DFT results

Crystal, Symmetry, Functional, Volume [Å³/atom]
Au6Cd, R-3, HSE06, 18